Computed values

We ran DFT-PBE on Ta5N6 [P63/mcm, no. 193] (uniaxial strain ∥ [11-20]: -0.5%) (remark: doubtful) and found that its electronic DOS in a window of about ±0.4 eV centered on the Fermi energy is 0.279 states/eV per atom.
We ran SevenNet-0 (machine-learned potential) on zinc metastannate [C2/m, no. 12] and found that its ΔH_f is -1.6 eV atom⁻¹.